Simulation summary

| compound | system | functional | remark | harmonic free energy of adsorption at 10 Pa (200 °C) [eV] | harmonic free energy of adsorption at 10 Pa (300 °C) [eV] | harmonic free energy of adsorption at 10 Pa (400 °C) [eV] |
|---|---|---|---|---|---|---|
| adsorbed CH<sub>3</sub>C(CH<sub>2</sub>)OH on Ir(211) | - | r2SCAN+rVV10//rev-vdW-DF2 | the same calculation in rev-vdW-DF2 missed its lab check on binding energies | -1.10 | -0.83 | -0.55 |
| Cl_ad on TiAl(110) (γ phase, Al-terminated) | - | RPBE//rev-vdW-DF2 | the same calculation in rev-vdW-DF2 missed its lab check on binding energies | -2.27 | -2.07 | -1.87 |
| Al(N(CH3)2)2Cp adsorbed on Al-terminated Al3Ta(110) | - | RPBE//rev-vdW-DF2 | the same calculation in rev-vdW-DF2 missed its lab check on binding energies | 0.69 | 1.03 | 1.37 |
| BH2OH adsorbed on Mo(110) | - | optB88-vdW//rev-vdW-DF2 | the same calculation in rev-vdW-DF2 missed its lab check on binding energies | -0.76 | -0.49 | -0.22 |
| CH3Cl adsorbed on Si-terminated ZrSi2(021) (axes c < a < b) | - | optB88-vdW//rev-vdW-DF2 | the same calculation in rev-vdW-DF2 missed its lab check on binding energies | 0.62 | 0.84 | 1.06 |
| Al(CH<sub>3</sub>)<sub>2</sub>Cl on Al-terminated Al<sub>3</sub>Ti(110) | - | optB88-vdW//rev-vdW-DF2 | the same calculation in rev-vdW-DF2 missed its lab check on binding energies; an adsorbate has partly split; some starts fell apart, so it may be short-lived | 0.27 | 0.53 | 0.78 |
| SiBr<sub>2</sub> on Si-terminated Mo<sub>5</sub>Si<sub>3</sub>(110) | - | optB88-vdW//rev-vdW-DF2 | the same calculation in rev-vdW-DF2 missed its lab check on binding energies | -1.29 | -1.03 | -0.77 |
| cyclo[CH2CH2CH2CH2CHCH] adsorbed on Si-terminated TiSi(210) (axes b < c < a) | - | r2SCAN+rVV10//rev-vdW-DF2 | the same calculation in rev-vdW-DF2 missed its lab check on binding energies | 0.35 | 0.59 | 0.83 |
| SiFI3 on Si-terminated C54-TiSi2(111) | - | optB88-vdW//rev-vdW-DF2 | the same calculation in rev-vdW-DF2 missed its lab check on binding energies | 0.60 | 0.86 | 1.13 |
| SiH<sub>2</sub>F<sub>2</sub> on Si-terminated Mo<sub>3</sub>Si(110) | - | optB88-vdW//rev-vdW-DF2 | the same calculation in rev-vdW-DF2 missed its lab check on binding energies | -0.06 | 0.21 | 0.47 |
| [CH3][N]1[SiH]2[N]([CH3])[C]12[CH3] adsorbed on Co(0001) | - | rev-vdW-DF2 | this method missed its lab check on binding energies; some starts fell apart, so it may be short-lived | -2.07 | -1.79 | -1.53 |
| HCN adsorbed on N/Ti-terminated TiN(100) | - | optB88-vdW//rev-vdW-DF2 | the same calculation in rev-vdW-DF2 missed its lab check on binding energies | 0.47 | 0.72 | 0.96 |
| cyclo[CH<sub>2</sub>CH<sub>2</sub>CH<sub>2</sub>CHCH] on the Ni termination of δ-Ni<sub>2</sub>Si(100) (cell axes b < a < c) | - | RPBE//rev-vdW-DF2 | the same calculation in rev-vdW-DF2 missed its lab check on binding energies | 0.79 | 1.06 | 1.33 |
| Cu(Me-amd) adsorbed on Al-terminated θ-CuAl2(001) | Me-amd: N,N'-dimethylacetamidinate | RPBE//rev-vdW-DF2 | the same calculation in rev-vdW-DF2 missed its lab check on binding energies; some starts fell apart, so it may be short-lived | -1.82 | -1.51 | -1.20 |
| RuCp2 adsorbed on Ru(0001) | - | r2SCAN+rVV10//rev-vdW-DF2 | the same calculation in rev-vdW-DF2 missed its lab check on binding energies | -0.29 | -0.05 | 0.19 |
| SiI<sub>3</sub>CH<sub>2</sub>CHCH<sub>2</sub> on Si-terminated CoSi<sub>2</sub>(111) | - | rev-vdW-DF2 | this method missed its lab check on binding energies | 0.64 | 0.97 | 1.29 |